Simulation summary

Crystal; Symmetry; Case; Theory; Remark; Result
monoclinic InGaZnO4; P2/m; complex of a Ga monovacancy and In-site W, cation-ordered supercell, global-minimum configuration found per charge state; HSE06; "the supercell may bias an open shell's anisotropy; not checked against measurements"; "change in formation energy at a hydrostatic volume change of -1.5% (charge +2, Fermi level at the valence band top) 86 meV; change in formation energy at -2% biaxial strain in the (001) plane (charge +2, Fermi level at the valence band top) -300 meV; change in formation energy at +2% biaxial strain in the (001) plane (charge +2, Fermi level at the valence band top) 159 meV; change in formation energy at -1% strain under uniaxial stress along [100] (charge +2, Fermi level at the valence band top) -37 meV; change in formation energy at +1% strain under uniaxial stress along [100] (charge +2, Fermi level at the valence band top) 29 meV"
vacuum-separated ZrO2 (100) slab containing 8 cation planes and constructed from the tetragonal structure (space group P42/nmc); -; top and bottom surfaces each with 3 additional O bonded as peroxide per 37 Å² in-plane cell, indices in the 3.6 × 3.6 × 5.2 Å basis; r²SCAN+rVV10; not checked against measurements; energy of the crystal that it was cut from relative to the bulk monoclinic (P21/c) phase 60.9 meV per cation
Si vacancy near the interface of SiO2 on Si(001) under 1.5% biaxial compression; -; Si side of interface 1, 7.7 Å in, site bound to 4 Si; HSE06; "one site in one model; one charge is only metastable; this method missed its lab check"; "transition level above valence band of Si (+2/+1) -0.31 eV; transition level below conduction band of Si (+2/+1) 1.25 eV; transition level above valence band of amorphous SiO2 (+2/+1) 3.22 eV; transition level below conduction band of amorphous SiO2 (+2/+1) 4.26 eV; transition level above valence band of Si (+1/0) -0.04 eV; transition level below conduction band of Si (+1/0) 0.98 eV"
isolated neutral Rb–Ta atom pair; -; lowest electronic state found, relative to the separated-atom limit; scalar-relativistic CCSD(T); "not checked against measurements; lacks spin-orbit coupling, which matters here"; "interaction energy (1.8 Å apart) 9.386 eV; interaction energy (2.4 Å apart) 0.985 eV; interaction energy (2.6 Å apart) 0.252 eV; interaction energy (2.8 Å apart) -0.194 eV"
clean AlN(10-10) surface; -; "reaction Ga(CH3)3(g) → Ga(CH3)2* + CH3* (dissociative adsorption; Ga(CH3)2 goes to the N atom and CH3 to the Al atom) at two bonded surface atoms (bare Al and bare N), 1.23 nm² simulation cell"; RPBE//r²SCAN+rVV10; not checked against measurements; reaction energy (from the separated reactants to the product) -1.20 eV
cubic RuAl; Pm-3m; Al–vacancy pair on the Ru sublattice; RPBE; "the same calculation in r2SCAN missed its lab check on diffusion in compounds; uses lower magnetic states in which it wasn't relaxed"; "migration barrier 2.20 eV; activation energy of diffusion, formation plus migration (stoichiometric crystal at 300 °C) 4.50 eV"
a shorted capacitor of wurtzite Al0.67Sc0.33N (0001) between Pt(111) electrodes; -; 6 cation planes thick, ordered alloy with zigzag chains of the rarer cation, fcc Pt strained to fit the film, abrupt single-domain model, at the interface that the polarization points toward; r²SCAN+rVV10; not checked against measurements; "distance from the film's outermost cations to the electrode's first plane 2.42 Å; buckling of the electrode's first plane 0.07 Å; Bader charge of the nearer half of the electrode -5.31 e/nm²; mean Bader charge of the film's outermost N -2.18 e; greatest height of the film's N beyond its outermost cations -0.47 Å"
amorphous In-Zn-O with In:Zn = 2:1; -; "O atom (bonded to 4 In; 3.80 Å from the defect) at interstitial H (charge -1; as a hydroxyl; nearest metals In at 2.5 Å, In at 2.8 Å, In at 2.8 Å, In at 3.1 Å and In at 3.4 Å)"; LAK on r²SCAN geometries; "such values missed their lab check; a learned potential made the glass; metals trap two of the electrons, and in HSE06 such forms are almost never as stable as charge +1; includes a lasting rearrangement of the glass"; quadrupole coupling C_Q of ¹⁷O 1.77 MHz
quartz (SiO2); P3_221; K interstitial defect, charge +1, atom: O with 2 Si at 1.64 Å and 1 K at 2.58 Å, 2.6 Å from the defect; r²SCAN ΔSCF; such values missed their lab check; "core-level O 1s binding-energy shift (relative to the perfect crystal) 1.11 eV; initial-state part of the O 1s shift (relative to the perfect crystal) 1.23 eV; final-state (screening) part of the O 1s shift (relative to the perfect crystal) -0.12 eV"
F loss from MoF5* to give MoF4* and F* on the Si-terminated (112) facet of tetragonal-phase MoSi2 already carrying 7.3 H adatoms per nm²; -; periodic surface cell of 1.24 square nanometres; optB88-vdW//rev-vdW-DF2; "the same calculation in rev-vdW-DF2 missed its lab check on clean surfaces' barriers; the layer rearranges into a higher form than its reference, and a lower one may exist; no saddle, as the path falls straight to the products; further bonds break past the saddle"; energy of the proposed path's top relative to the gas-phase reactant -2.25 eV
orthorhombic NiSi; Pnma; vacancy-assisted Y migration, Ni sublattice, paired with V_Ni, lattice parameters b < a < c; r²SCAN; "not checked against measurements; activation energies built on it missed their lab check"; "migration barrier (along [010]) 2.31 eV; upper bound on the migration barrier (within the (001) plane) 2.97 eV; upper bound on the migration barrier (in all three dimensions) 3.31 eV; top of the highest hop in which the guest moves (above the lowest guest-vacancy pair) 2.31 eV"
c-BAs; -; B-site Co, within the relaxation time approximation at 300 K, 1 × 10^20 defects per cm^3, each with charge -1 and 3 unpaired electrons, no scattering by free carriers; PBEsol (partly with r²SCAN force constants) + T-matrix and Boltzmann transport; "the same calculation in r2SCAN missed its lab check on dopants that give free carriers; leaves out scattering by the defect's spin or reorientation; from a small supercell, whose images affect the defect strongly"; "phonon frequency (below which 50% of the heat is carried) 3.7 THz; phonon mean free path (below which 50% of the heat is carried) 230 nm"
β-Ga2O3; C2/m; W on Ga's site, on the 4i site with 6 O neighbours at a mean 2.00 Å; DD-RSH-CAM; -; "highest stable charge 3 e; lowest stable charge 0.00 e"
cubic InP; F-43m; 1/2[1-10](111) slip, shuffle set, 3% tensile strain normal to the slip plane, including work against the constant normal stress; HSE06 on r²SCAN geometries; "not checked against measurements; the cell has little or no gap"; unstable stacking fault energy (also relaxed sideways) 1001 mJ/m²
HfO2:Ce in the polar orthorhombic phase at 6.25% cation substitution, the dopants filling adjacent (010) cation planes in turn; -; homogeneous switching via polar/spacer layer exchange, stress-free Hf30Ce2O64 cell; LDA; "the same calculation in r2SCAN+rVV10 missed its lab check; another path to the same state is lower; real films switch at far lower fields"; "intrinsic coercive field from the path's steepest slope (forward) 22.0 MV/cm; intrinsic coercive field from the path's steepest slope (backward) 22.0 MV/cm"
a-InGaZnO (In:Ga:Zn = 1:1:2); -; "In atom (bonded to 6 O; 2.75 Å from the defect) at interstitial H (charge -1; as a hydroxyl; nearest metals Zn at 2.4 Å, Zn at 2.5 Å, In at 2.7 Å, Zn at 2.8 Å and Zn at 3.3 Å)"; LAK on r²SCAN geometries; "such values missed their lab check, which had only other elements; a learned potential made the glass; metals trap two of the electrons, and in HSE06 such forms are almost never as stable as charge +1; includes a lasting rearrangement of the glass"; quadrupole coupling C_Q of ¹¹⁵In -195 MHz
Pca2₁ Hf0.5Zr0.5O2 with 18.8% Tm on cation sites, compensated by vacancies on 4.69% of O sites; -; stress-free, one Hf13Zr13Tm6O61 SQS, monodomain, 1 = long axis, 3 = polarization direction with fluorite as the nonpolar reference; r²SCAN; "not checked against measurements; the polar phase is strongly distorted"; "elastic constant C44 70 GPa; elastic constant C55 60 GPa; elastic constant C66 85 GPa"
the reaction SiBrN(CH3)2* → SiN(CH3)2* + Br* on Si-terminated C54-TiSi2(111); -; -; optB88-vdW//rev-vdW-DF2; the same calculation in rev-vdW-DF2 missed its lab check; activation barrier from the adsorbed reactant 0.46 eV
H2O on p(2×2)-O/Ru(0001), 0.25 ML O in hcp hollows; -; non-dissociative adsorption, θ = 0.99 nm⁻²; r²SCAN+rVV10; not checked against measurements; adsorption energy (negative if bound) -1.01 eV
monoclinic HfO2; P21/c; Al on Hf's site, net spin 1 μB at charge 0 and 0 μB at charge -1; DD-r²SCAN; "the same atoms are lower as another defect; from an extrapolated curve; such values missed their lab check"; "relaxation energy (charge 0, from the geometry of charge -1) 1.35 eV; Huang Rhys factor (charge 0, from the geometry of charge -1) 41"
oxygen interstitial (O_i) in amorphous Ga-Zn oxide with Ga:Zn = 1:2; -; site where it relaxes to a peroxide ion in the 0 charge state, with one O coordinated to Zn at 1.92 and 2.08 Å and the other to Ga at 1.88 Å and Zn at 2.03 Å; DD-PBE0; "a learned potential made the glass; not checked against measurements, and a related check on crystals missed; a single hole may be bound too weakly; one site in one model; includes a lasting rearrangement of the glass"; effective correlation energy U -0.37 eV
SiC; P63mc; S on Si's site at the stacking fault (4,1) on (0001), 4H polytype, Zhdanov numbers counted towards the Si face, charge 0; HSE06 on r²SCAN geometries (VASP); "not checked against measurements; a lower structure may be missing"; segregation energy (on the site nearest the fault plane, negative if bound, from the bulk's cubic site) -0.094 eV
pristine TiN(100); -; reaction ZrCl4 → ZrCl3* + Cl*, 1.16 nm² periodic slab model; r²SCAN+rVV10; this method missed its lab check on barriers; "activation barrier (from the adsorbed state) 1.49 eV; transition-state energy (relative to the separated reactants) -2.37 eV"
gas-phase dissociative electron attachment e⁻ + BH2Et → BHEt⁻ + H; -; -; ωB97M-V//ωB97X-D3(BJ); "not checked against measurements; a ground state's spin is unsure"; thermochemical threshold energy at 0 K 4.28 eV
BFI + F⁻ channel of DEA to gaseous BF2I; -; -; r²SCAN-D4//ωB97X-D3(BJ); not checked against measurements; thermochemical threshold energy at 0 K 3.64 eV
Si dangling bond backed by two C and one N near the nitrided SiO2/4H-SiC(11-20) interface; -; 0.6 Å into the 4H-SiC from interface 1, total charge 0, reaction: Si-F + H2O → Si-OH + HF; r²SCAN; "one path at one site in one model; an end point may not be fully relaxed; the reactants have a lower arrangement; not checked against measurements"; "forward barrier 1.15 eV; reaction energy (final less initial state) 0.74 eV"
cubic InAs; F-43m; As-site Sn, defects of charge -1 at 1 × 10²⁰ cm⁻³, no scattering by free electrons or holes; r²SCAN + T-matrix and Boltzmann transport; "this method missed its lab check on dopants that give free carriers; the defect's scattering is probably a little low; the host's gap nearly or wholly closes in this functional"; "mean phonon-defect scattering rate from the force-constant change alone (0.5 THz) 0.035 ns⁻¹; mean phonon-defect scattering rate from the force-constant change alone (1 THz) 1.3 ns⁻¹; mean phonon-defect scattering rate from the force-constant change alone (1.5 THz) 55 ns⁻¹; mean phonon-defect scattering rate from the force-constant change alone (2 THz) 28 ns⁻¹"
W(CH3)2(CH)* → W(CH3)2* + CH* on W(110); -; -; rev-vdW-DF2; "this method missed its lab check; the saddle has no imaginary mode on a rigid slab; the barrier may be too low, as DFT didn't follow the whole path"; activation barrier from the adsorbed reactant 0.42 eV
oxygen-deficient antipolar Pbca ZrO2 with cation fractions of 3.12% Y and 3.12% Sc compensated by vacancies at 1.56% of the oxygen positions; -; zero external stress, random alloy modelled by one Zr30YScO63 SQS; HSE06 on r²SCAN+rVV10 geometries; not checked against measurements; computed band gap (counting any defect levels) 5.00 eV
the second intermediate in the aqueous cleavage of the Si-O bond of Si(OH)3-OSi(OH)3 (a cluster model of SiO2) by H2SO4; -; "3 further explicit waters, etchant at 1 mol/L, its parts already together, associative path; at this point: adduct"; ωB97M-V/SMD//B3LYP-D4; -; "Si-O Wiberg bond order (bond to the leaving group) 0.36; intrinsic atomic orbital charge on the central Si 1.88 e; intrinsic atomic orbital charge on the leaving O -0.85 e"
gaseous SnCl3(OEt); -; name: trichloro(ethoxo)tin; ωB97M-V without VV10//ωB97X-D3(BJ); -; dipole moment 2.05 D
Si(100)-(2×1) with the dangling bond of every dimer atom saturated by one F; -; "C atom (in C7H5CoO2; bonded to O and Co, and to Si of the surface) of reacted CoCp(CO)2 (inserted into a surface Si-Si bond), at a coverage of 0.85/nm²"; r²SCAN+rVV10; other products may be lower; "bond length C-O 1.38 Å; bond length C-Co 1.76 Å; bond length C-Si (to the surface) 1.87 Å; height above the adsorbate-free surface's top heavy atom -0.1 Å"